BrCsF₂ [Pnnm, orthorhombic] (at 4 GPa) was studied in PBEsol, where its calculated VBM–CBM gap equals 3.35 eV.

Within r2SCAN, AcBLi₂S₄ [I4̄2m, tetragonal] is found to have an effective mass of electrons of 0.44 m0.

TiNb2Mn3 [P4/mmm] (+0.5% uniaxial strain along [100]) was studied in AM05, where its net magnetic moment μ equals 0.07 μB per atom.

AgGa3As2Se2 [P-4m2] (on the lattice of AgAl3As2Se2) was studied in r2SCAN, where its mean nearest-neighbor separation equals 2.468 Å and its mean Ga-site bond distance (CN = 4) equals 2.446 Å.

PtRhVW [Pmmm, orthorhombic] was studied in HSE12, where its calculated VBM–CBM gap equals 0.00 eV.

Within HSE06, Ir₂ZnZr [P4/mmm, tetragonal] is found to have a V/N of 15.4 Å3/atom.

Sr4BaO5 [I4/mmm] was studied in PBEsol, where its hole eff. mass (directional harmonic avg.) equals 0.832 m0, its isotropic shear modulus μ (Hill approximation) equals 52.16 GPa, its Hill-averaged Young's modulus equals 130.8 GPa, its C11 equals 157.5 GPa and its C12 equals 60.72 GPa.

CuGe [P6₃/mmc, hexagonal] was studied in MS2, where its V/N equals 15.0 Å3/atom.